Task: estimate the DFT-HSE06 result for magnesium hexafluorotitanate (space group R-3) (remark: doubtful: the cell may not be fully relaxed).
Answer: elastic stiffness coefficient c44 57.39 GPa

Q: What does MACE-MPA-0 (machine-learned potential) give for In4Bi (space group P-3m1)?
A: The elastic stiffness coefficient c44 is 3.29 GPa, the Poisson's ratio from the Hill-averaged bulk and shear moduli is 0.444, the longitudinal sound velocity v_l (polycrystalline) is 2.191 km s⁻¹, the transverse wave speed c_T in a polycrystalline solid is 0.697 km s⁻¹ and the Debye characteristic temperature from elastic data is 77.05 K.

Q: What does PET-OMat-S (machine-learned potential) give for Lu6PtIn2 intermetallic (space group P-62m)?
A: The elastic stiffness coefficient c44 is 35.41 GPa, the Poisson's ratio from the Hill-averaged bulk and shear moduli is 0.321, the longitudinal sound velocity v_l (polycrystalline) is 2.912 km s⁻¹, the transverse wave speed c_T in a polycrystalline solid is 1.496 km s⁻¹ and the Debye characteristic temperature from elastic data is 168.1 K.

Q: What does MACE-MPA-0 (machine-learned potential) give for beryllium silver lead selenide (BeAg2PbSe4) (space group I-4)?
A: The elastic stiffness coefficient c44 is 15.44 GPa, the Poisson's ratio from the Hill-averaged bulk and shear moduli is 0.386, the longitudinal sound velocity v_l (polycrystalline) is 3.266 km s⁻¹, the transverse wave speed c_T in a polycrystalline solid is 1.406 km s⁻¹ and the Debye characteristic temperature from elastic data is 160.2 K.

Task: estimate the MACE-MPA-0 (machine-learned potential) result for hafnium cobalt nickel silicide (HfCo2NiSi5) (space group P3m1).
Answer: elastic stiffness coefficient c44 53.62 GPa, Poisson's ratio from the Hill-averaged bulk and shear moduli 0.345, longitudinal sound velocity v_l (polycrystalline) 6.191 km s⁻¹, transverse wave speed c_T in a polycrystalline solid 3.012 km s⁻¹ and Debye characteristic temperature from elastic data 416.2 K

Q: What does PET-OMat-S (machine-learned potential) give for GaAl4N2P3 (space group R3m)?
A: The elastic stiffness coefficient c44 is 43.69 GPa, the Poisson's ratio from the Hill-averaged bulk and shear moduli is 0.286, the theoretical Vickers hardness (H_v, empirical model) is 7.270 GPa, the longitudinal sound velocity v_l (polycrystalline) is 7.355 km s⁻¹, the transverse wave speed c_T in a polycrystalline solid is 4.024 km s⁻¹ and the Debye characteristic temperature from elastic data is 522.9 K.

Q: What does PET-OMAD-S (machine-learned potential) give for ordered Cd0.8Zn0.2Se0.2Te0.8 (space group I-4m2)?
A: The elastic stiffness coefficient c44 is 21.35 GPa, the Poisson's ratio from the Hill-averaged bulk and shear moduli is 0.339, the longitudinal sound velocity v_l (polycrystalline) is 3.331 km s⁻¹, the transverse wave speed c_T in a polycrystalline solid is 1.646 km s⁻¹ and the Debye characteristic temperature from elastic data is 173.8 K.

Q: What does Stillinger-Weber (force field) give for cadmium zinc selenide (CdZn2Se3) (space group P3m1)?
A: The elastic stiffness coefficient c44 is 24.13 GPa, the Poisson's ratio from the Hill-averaged bulk and shear moduli is 0.294, the longitudinal sound velocity v_l (polycrystalline) is 4.312 km s⁻¹, the transverse wave speed c_T in a polycrystalline solid is 2.331 km s⁻¹ and the Debye characteristic temperature from elastic data is 267.4 K.

Q: What does MACE-MPA-0 (machine-learned potential) give for Y5SiSe4 (space group I4/m)?
A: The elastic stiffness coefficient c44 is 30.17 GPa, the Poisson's ratio from the Hill-averaged bulk and shear moduli is 0.247, the longitudinal sound velocity v_l (polycrystalline) is 4.870 km s⁻¹, the transverse wave speed c_T in a polycrystalline solid is 2.823 km s⁻¹ and the Debye characteristic temperature from elastic data is 322.0 K.

Task: estimate the PET-MAD-S 1.6+D3(BJ) (machine-learned potential) result for KCoO2 (space group R-3m).
Answer: elastic stiffness coefficient c44 71.70 GPa, Poisson's ratio from the Hill-averaged bulk and shear moduli 0.246, longitudinal sound velocity v_l (polycrystalline) 7.309 km s⁻¹, transverse wave speed c_T in a polycrystalline solid 4.243 km s⁻¹ and Debye characteristic temperature from elastic data 632.3 K

Task: estimate the SevenNet-l3i5 (machine-learned potential) result for Au2SnBi intermetallic (space group P3m1).
Answer: elastic stiffness coefficient c44 11.63 GPa, Poisson's ratio from the Hill-averaged bulk and shear moduli 0.432, longitudinal sound velocity v_l (polycrystalline) 2.672 km s⁻¹, transverse wave speed c_T in a polycrystalline solid 0.925 km s⁻¹ and Debye characteristic temperature from elastic data 106.8 K

Task: estimate the MACE-MPA-0 (machine-learned potential) result for BeCdSnGeP4 (space group I-4).
Answer: elastic stiffness coefficient c44 34.71 GPa, Poisson's ratio from the Hill-averaged bulk and shear moduli 0.303, longitudinal sound velocity v_l (polycrystalline) 4.945 km s⁻¹, transverse wave speed c_T in a polycrystalline solid 2.630 km s⁻¹ and Debye characteristic temperature from elastic data 313.5 K